tBuCOOH adsorbed on β-Si3N4(0001) with 6.0 NH2 and 6.0 NH per nm², associative (non-dissociative) adsorption at 0.67 nm⁻² by RPBE-D3//r2SCAN+rVV10 (remark: not checked against measurements) → adsorbate binding energy Eb (more negative = stronger binding) -0.83 eV
hydroxylated (1̄11) face of monoclinic-phase HfO₂ bearing 2.3 terminal and 2.3 bridging OH groups per square nanometer, surface Hf atom (bonded to 6 O, and to Cl of the adsorbate; 1.9 Å below the adsorbate-free surface's top heavy atom; one of 2 alike) beside intact adsorbed TiCl4, adsorbed at an areal density of 0.76/nm² by r2SCAN ΔSCF on r2SCAN+rVV10 geometries (remark: its lab check passed, but had no case like this; a bond of the surface opens; less sure for a transition metal in a compound) → Hf 4f7/2 relative binding energy (substrate line set to zero) 0.01 eV, initial-state component of the Hf 4f7/2 binding energy shift with respect to the substrate line -0.01 eV, final-state contribution to the Hf 4f7/2 core-level shift relative to the substrate peak 0.02 eV
ion-pair production in the gas phase (e + WO₂Br → WO₂⁺ + Br⁻ + e) by B2GP-PLYP-D3(BJ)//ωB97X-D3(BJ) (remark: not checked against measurements) → minimum energy thermochemically required for the reaction at 0 K 9.66 eV
gas-phase dissociative ionization e⁻ + GeCl2(OMe2) → GeCl(OMe2) + Cl⁺ + 2 e⁻ by B2GP-PLYP-D3(BJ)//ωB97X-D3(BJ) (remark: not checked against measurements) → minimum energy thermochemically required for the reaction at 0 K 17.00 eV
H⁺ elimination from CH₃CHF⁺ in vacuum to yield CH₃CF, parent molecule: 1-fluoroethyl radical by ωB97M-V//ωB97X-D3(BJ) (remark: not checked against measurements) → dissociation energy at 0 K 9.35 eV
bare rutile-phase TiO₂(110) slab, etch step Cl2(g) → Cl (on 1 O) + Cl (on 1 Ti) (Cl2 breaking its Cl-Cl bond), periodic surface cell, 1.15 nm² in area by transition-state theory on rev-vdW-DF2//r2SCAN+rVV10 (remark: not checked against measurements; sensitive to the slab's thickness) → log10 r (r in s⁻¹ per free site) from the gas phase at 1 Torr, 25 °C -0.5, log10 r (r in s⁻¹ per free site) from the gas phase at 1 Torr, 250 °C 0.5, log10 r (r in s⁻¹ per free site) from the gas phase at 1 Torr, 600 °C 1.2, log10 of the rate coefficient in s⁻¹ for crossing the activation barrier from the adsorbed state, 25 °C 2.3, log10 of the rate coefficient in s⁻¹ for crossing the activation barrier from the adsorbed state, 250 °C 6.3, log10 of the rate coefficient in s⁻¹ for crossing the activation barrier from the adsorbed state, 600 °C 8.4
indium zinc oxide (amorphous, 1 In per 1 Zn), O atom (bonded to 1 In and 3 Zn at 1.98 to 2.16 Å), defect-free quenched configuration #2 by DFT-r2SCAN (remark: such values missed their lab check; a learned potential made the glass) → ¹⁷O C_Q 0.88 MHz, quadrupole asymmetry parameter η 0.35
charge-compensated Sm-doped tetragonal HfO₂ (P42/nmc) with Sm on 6.25% of cation sites and vacancies on 1.56% of O sites, no applied stress, one SQS realization with cell contents Hf₃₀Sm₂O₆₃ by DFT-r2SCAN (remark: not checked against measurements; the tetragonal cell is distorted, and is tetragonal only on average) → mean electronic dielectric constant 4.70
the CsCl-type NiAl(110) / about 10 Å of melt-quenched TaN / CsCl-type NiAl(110) junction, mean of 3 small samples, listed from the bottom up, close-packed rows parallel by r2SCAN + Landauer transport (remark: this method missed its lab check on sharp joins of pure metals; a learned potential made the glass) → AR 4.18 fΩ m²
the transition state of the gas-phase silylation Mo((CH3)3CN)2(N(CH3)2)2 + SiH4 → Mo((CH3)3CN)2(N(CH3)2)(SiH3) + HN(CH3)2, singlet path by ωB97X-D3(BJ) → breaking molybdenum–nitrogen bond distance 2.11 Å, order of the breaking molybdenum-nitrogen bond from Mayer analysis 0.60, breaking hydrogen–silicon bond distance 2.08 Å, order of the breaking hydrogen-silicon bond from Mayer analysis 0.54, Mo···Si separation in the nascent bond 3.82 Å, Mayer bond order of the forming Mo-Si bond 0.18
Ag (Fm3̄m), Mn_Ag at the ISF on the (111) plane by DFT-r2SCAN (remark: this method missed its lab check) → Δγ per 1% of sites (dilute random solution estimate) 0.3 mJ/m²
Cl loss from SiCl₂I₂* to give SiClI₂* and Cl* on the Si-terminated (101̄1) facet of hexagonal-phase MoSi₂ by harmonic transition-state theory on optB88-vdW//rev-vdW-DF2 (remark: the same calculation in rev-vdW-DF2 missed its lab check on barriers; the surface itself rearranges; an earlier saddle may be higher) → log10(k_rev/s⁻¹) at 300 °C, per site at unit coverages -0.3
Σ21 (541)[-111] symmetric tilt grain boundary in diamond-cubic Si by DFT-r2SCAN (remark: may depend on the cell's size) → shortest Si-Si distance 2.29 Å
amorphous In-Ga-Zn oxide (In:Ga:Zn = 2:2:1), Ga atom (bonded to 4 O at 1.82 to 1.91 Å) (the lower in coupling of 2 such), defect-free, quenched sample 6 by LAK on r2SCAN geometries (remark: such values missed their lab check; a learned potential made the glass) → ⁷¹Ga quadrupole coupling constant (C_Q) 18.6 MHz
regular hafnium-oxygen bond near the interface of amorphous HfO₂ on amorphous InGa₃Zn₂O₈, 3.0 Å into the amorphous HfO2 from interface 1, total charge 0, reaction: Hf-O + H2O → Hf-OH + H-O by DFT-r2SCAN (remark: one path at one site in one model; a route with other bond changes is lower; may include a change elsewhere in the stack; the products have a lower arrangement; not checked against measurements) → reverse reaction barrier 0.79 eV
Ruddlesden-Popper Ba3Zr2O7, (001) film at +2% biaxial strain, space group Cmcm by DFT-PBEsol (remark: not checked against measurements) → lowest Γ-point optical phonon frequency (24-atom cell, no LO-TO splitting) 22 cm^-1, highest optical phonon frequency at q = 0 (24-atom cell, no non-analytical correction) 731 cm^-1
the gas-phase dissociative ionization e⁻ + Hf(OMe)4 → Hf(OMe)3 + OCH3⁺ (rearranged) + 2 e⁻ by ωB97M-V//ωB97X-D3(BJ) (remark: not checked against measurements) → minimum energy thermochemically required for the reaction at 0 K 12.26 eV
amorphous SiO2 with 4.1 Si-CH3 per nm², reaction Mo(CO)6 → Mo(CO)5* + CO, 1.45 nm² cell, gas at 10 Pa by transition-state theory on optB88-vdW//r2SCAN+rVV10 (remark: r2SCAN+rVV10 missed its lab check on sticking probabilities; may include the release of crowding strain; one patch of a glass that a learned potential made; the slab may have a lower form) → log10(net TOF / s⁻¹) at 150 °C, without competing reactions -7.0, log10(net TOF / s⁻¹) at 250 °C, without competing reactions -5.5, log10(net TOF / s⁻¹) at 350 °C, without competing reactions -4.4, log10(net TOF / s⁻¹) at 450 °C, without competing reactions -3.7
the gas-phase dissociative electron attachment e⁻ + MeCH=NH → CH3CHN + H⁻, parent molecule: ethanimine by ωB97M-V//ωB97X-D3(BJ) (remark: not checked against measurements) → minimum energy thermochemically required for the reaction at 0 K 3.03 eV
AlHCl2 adsorbed on Al-terminated Al3Ti(110) by optB88-vdW//rev-vdW-DF2 (remark: the same calculation in rev-vdW-DF2 missed its lab check) → adsorption energy ΔE_ads (exothermic negative) -1.90 eV, formation energy with Al(s), HCl(g) and H₂(g) as reference states -3.81 eV
alpha-Ga₂O₃ (R3̄c), As_O center by DD-RSH-CAM (remark: an unsure finite-size correction; the carriers may be the host's own; a charge may not be stable; the host's gap may be too wide; this method missed its lab check) → trap level Et − Ev (5+/7+) 1.02 eV, trap depth Ec − Et (5+/7+) 4.88 eV
CCHCHCHCHC* dissociation to CCHCHCHCC* + H* over Si-terminated TiSi(210) (lattice constants b < c < a) by rev-vdW-DF2 (remark: this method missed its lab check) → reaction barrier measured from the adsorbed reactant 1.33 eV
indium gallium oxide (amorphous, 3 In per 1 Ga), In atom (bonded to 6 O at 2.12 to 2.34 Å), defect-free quenched configuration #4 by HSE06 on r2SCAN geometries (remark: such values missed their lab check, which had only other elements; a learned potential made the glass) → ¹¹⁵In nuclear quadrupole coupling constant (C_Q) 186 MHz
[Ti(C₃H₂O₄)(OH)₃(H₂O)]− in water, distorted octahedral, singlet, ligand bound by 2 carboxyl O; ligand, in any protonation state: malonate by B3LYP-D4/C-PCM with no outer waters → length of the O–H bond to the most positive H atom 0.971 Å, ZPE 306.1 kJ/mol, number of atoms directly bonded to the titanium atom 6
cubic InAs (F4̄3m), Mnᵢ center by DD-RSH-CAM (remark: this charge state isn't settled) → distance between Mn and its nearest neighbor As in the +2 charge state 2.63 Å
melt-quenched amorphous InGaZnO₄ (quench rate 270 K/ps), O atom (bonded to 1 In, 1 Ga and 2 Zn; 4.00 Å from the defect) at interstitial H (charge -1; as a hydroxyl; nearest metals Zn at 2.2 Å, Zn at 2.3 Å, In at 2.5 Å, In at 2.6 Å and In at 2.7 Å) by LAK on r2SCAN geometries (remark: such values missed their lab check; a learned potential made the glass; metals trap two of the electrons, and in HSE06 such forms are almost never as stable as charge +1; includes a lasting rearrangement of the glass) → ¹⁷O C_Q 2.03 MHz
rutile SnO2 (P42/mnm), As on Sn's site, charge +1, no free-carrier scattering, 1e20 defects/cm³ by HSE06 (partly with r2SCAN force constants) + T-matrix and Boltzmann transport (remark: the same calculation in r2SCAN missed its lab check on dopants that give free carriers; the defect's scattering is probably a little low) → mean phonon relaxation rate due to defect scattering at 1.5 THz 0.36 ns⁻¹, mean phonon relaxation rate due to defect scattering at 2 THz 1.3 ns⁻¹, mean phonon relaxation rate due to defect scattering at 3 THz 14 ns⁻¹, mean phonon relaxation rate due to defect scattering at 4 THz 41 ns⁻¹, mean phonon relaxation rate due to defect scattering at 6 THz 69 ns⁻¹, mean phonon relaxation rate due to defect scattering at 8 THz 92 ns⁻¹
non-polar orthorhombic (Pbcn) HfO2 with Al on 6.25% of the cation sites and compensating vacancies on 1.56% of the O sites, with the dopants filling adjacent cation planes in turn, normal to the polar phase's c axis, no applied stress or strain, modeled with a Hf₃₀Al₂O₆₃ cell by r2SCAN+rVV10 → V/N_cation 35.91 Å3
B20 RuSi, O_Si center by DD-RSH-CAM (remark: a further charge may be stable; this method missed its lab check) → only stable charge state 0.00 e
wurtzite GaN, (V_N + V_Ga) complex, charge +2, spin 1, about Cs symmetry, nucleus: Ga with 4 N at 1.92 to 1.95 Å, 1.92 Å from the atom with the most spin, mean of 2 alike by DFT-HSE06 → e²qQ/h for ⁶⁹Ga -11.0 MHz, η 0.24, net spin within the atom's Voronoi cell -0.005 electrons, s contribution to the site's PAW-sphere spin magnetisation -0.006 electrons, p contribution to the site's PAW-sphere spin magnetisation -0.010 electrons, d-projected spin magnetization within the atom's PAW sphere 0.009 electrons
Pd2Si (P-62m), free-standing 0.56 nm thick (10-10) film, 7 atomic layers, both faces Pd-terminated and cut 0.34 Å above the next Si layer, 300 K, current along [0001] by RPBE on rescaled r2SCAN geometries (remark: not checked against measurements) → width-normalised ballistic conductance for a chemical potential shift of -0.2 eV 3.19 G₀/nm, width-normalised ballistic conductance for a chemical potential shift of -0.1 eV 3.09 G₀/nm, width-normalised ballistic conductance for a chemical potential shift of +0.1 eV 2.14 G₀/nm, width-normalised ballistic conductance for a chemical potential shift of +0.2 eV 2.33 G₀/nm
surface-bound atomic silicon on molybdenum (111), silicon coverage of 1.9 nm⁻², most stable position by rev-vdW-DF2 → height of Si relative to the top atomic plane of the clean surface 0.84 Å, nearest Si–Mo separation 2.51 Å, partial charge on Si from Bader analysis -0.45 e